DFT results

Compound & Space group & System & Functional & Mean distance from H to 4 Y neighbours (for the defect's H) [Å] \\
\hline
cubic Y2O3 & Ia-3 & interstitial H atom complexed with a Hf substitutional on Y, charge -1, C1 symmetry & RPBE at r2SCAN's lattice & 2.310 \\